DFT results

Formula  System  Theory  Remark  Average distance from Pb to its bonded neighbors [Å]  Minimum bond length around Pb [Å]  Effective co-ordination number of lead  Largest lead shift from the ideal position [Å]  Average distance from Ti to its bonded neighbors [Å]  Minimum bond length around Ti [Å]
PbTiO3 in its perovskite form  (001) film at +2% biaxial strain, space group Amm2  r²SCAN+rVV10  not checked against measurements  2.676  2.409  8.6  0.44  1.911  1.833